We ran r²SCAN on a Si monovacancy near the SiO₂/Si(001) interface (model 3) (Si side of interface 2, 8.8 Å in, site bound to 4 Si) (remark: one site in one model; shallow levels aren't counted; the defect moves or rebonds away from this site) and found that its equilibrium trap charge state with EF at Ev of Si is 0.00 e and its stable defect charge at the n-type limit of the Si gap (EF = E_CBM) is -1 e.